Rb₂KAlO₃(201) slab (Cmme)
functional: r2SCAN
γ_surf: 0.54 J m⁻²

Mg2Te3O8 (C2/c), (201) surface
functional: r2SCAN
γ_surf: 0.49 J m⁻²